Calculated properties

amorphous TiO$_2$ with 4.1×10¹⁴ OH/cm², reaction [C2H3O2]* + Hf(NMe2)4 → NMe2* + [C2H3O2]Hf(NMe2)3* (Hf(NMe2)4 = tetrakis(dimethylamido)hafnium) at a full inhibitor layer of acetic acid (bound by AcOH + OH* → C2H3O2* + H2O; 4.1 per nm²), less one molecule per cell,, in-plane cell area 1.46 nm², pressure of the gas 10 Pa by transition-state theory on HSE06-D3(BJ)//r2SCAN+rVV10 (remark: not checked against measurements; one patch of a glass that a learned potential made; other bonds change too; the product can fall back, so it assumes a further step that takes 1 s; with estimated vibrations) -> log10 of the net rate per site in s⁻¹, ignoring competing reactions (150 °C) -3.5, log10 of the net rate per site in s⁻¹, ignoring competing reactions (250 °C) -6.5, log10 of the net rate per site in s⁻¹, ignoring competing reactions (350 °C) -8.5